First-principles data

chlorinated (1̄11)-oriented slab of monoclinic HfO₂ with 9.2 × 10¹⁴ chlorine atoms per cm², reaction Hf* + Cl* + CH3OH(g) → Hf(OCH3)* + HCl(g) at a top Hf atom (originally bonded to 4 O and 3 Cl), 1.31 nm² cell by HSE06-D3(BJ)//r2SCAN+rVV10 (remark: not checked against measurements; includes the strain of a crowded layer; may include a rearrangement of the surface) → reaction energy of the ligand's uptake -0.42 eV
α-AlF3(11-20), reaction Al(CH3)2* + F* + Al(CH3)3(g) → Al(CH3)3* + AlF(CH3)2(g) at a top Al atom (originally bonded to 5 F), 1.39 nm² cell by r2SCAN+rVV10 (remark: not checked against measurements; a state may be metastable; includes a rearrangement of the surface) → reaction energy of the ligand's uptake 0.50 eV
ScF3(100) at its fivefold site, reaction Sc(NH3)* + NH3(g) → Sc(NH3)2* at a top Sc atom (originally bonded to 5 F), 1.62 nm² cell by ωB97M-V//r2SCAN+rVV10 (remark: not checked against measurements; a state may be metastable) → reaction energy of the ligand's uptake -0.56 eV
fluorinated α-Al₂O₃(0001) with 15.3 F/nm², reaction Al(C2H5)* + F* + C2H6(g) → Al(C2H5)2* + HF(g) at a top Al atom (originally bonded to 3 O and 3 F), 1.37 nm² cell by ωB97M-V//r2SCAN+rVV10 (remark: not checked against measurements) → reaction energy of the ligand's uptake 3.45 eV
HfF₄(100) surface, reaction HfBr* + F* + HBr(g) → HfBr2* + HF(g) at a top Hf atom (originally bonded to 6 F), 1.52 nm² cell by ωB97M-V//r2SCAN+rVV10 (remark: not checked against measurements; a state may be metastable) → reaction energy of the ligand's uptake 0.33 eV
InF3(01-12), reaction In* + CO(g) → In(CO)* at a top In atom (originally bonded to 6 F), 1.17 nm² cell by RPBE//r2SCAN+rVV10 (remark: not checked against measurements) → reaction energy of the ligand's uptake 0.07 eV
fluorinated monoclinic ZrO₂(1̄11) surface at a F coverage of 18.0 nm⁻², reaction Zr(OCH3)3* + F* + Si(CH3)3(OCH3)(g) → Zr(OCH3)4* + SiF(CH3)3(g) at a top Zr atom (originally bonded to already come out onto the surface, 6.4 Å from its site, and has 6 F), in a rebuilt form of the surface, 1.33 nm² cell by HSE06-D3(BJ)//r2SCAN+rVV10 (remark: not checked against measurements; includes a rearrangement of the surface; the surface has many rebuilt forms, and lower ones may exist; the surface is metastable, as it has a lower form) → reaction energy of the ligand's uptake -0.50 eV
HfF4(100), reaction Hf* + F* + Al(CH3)3(g) → Hf(CH3)* + AlF(CH3)2(g) at a top Hf atom (originally bonded to 6 F), 1.52 nm² cell by rev-vdW-DF2//r2SCAN+rVV10 (remark: not checked against measurements) → reaction energy of the ligand's uptake 0.20 eV
fluorinated (101̄0) facet of wurtzite-phase ZnO carrying 11.9 F per square nanometre, reaction Zn(SCH3)* + F* + CH3SH(g) → Zn(SCH3)2* + HF(g) at a top Zn atom (originally bonded to 4 F and 1 O), 1.34 nm² cell by rev-vdW-DF2//r2SCAN+rVV10 (remark: not checked against measurements; the surface is metastable, as it has a lower form) → reaction energy of the ligand's uptake -0.25 eV
amorphous AlOF model, reaction Al(PMe3)* + PMe3(g) → Al(PMe3)2* at a top Al atom (originally bonded to 4 F and 2 O), in a rebuilt form of the surface, 1.39 nm² cell by RPBE//r2SCAN+rVV10 (remark: not checked against measurements; a state may be metastable; one site of one small amorphous model) → reaction energy of the ligand's uptake 0.51 eV
fivefold-coordinated site on GaF₃(011̄2), reaction Ga(OCH3)2* + F* + Si(CH3)3(OCH3)(g) → Ga(OCH3)3* + SiF(CH3)3(g) at a top Ga atom (originally bonded to 5 F), 2.01 nm² cell by RPBE//r2SCAN+rVV10 (remark: not checked against measurements; a state may be metastable) → reaction energy of the ligand's uptake 0.46 eV
(0001) surface of ruthenium with one adatom, reaction Ru(CO)4* + CO(g) → Ru(CO)5* at the added Ru atom (originally bonded to 3 Ru), 1.57 nm² cell by r2SCAN+rVV10 (remark: not checked against measurements; a state may be metastable; its electronic state is in doubt) → reaction energy of the ligand's uptake -1.03 eV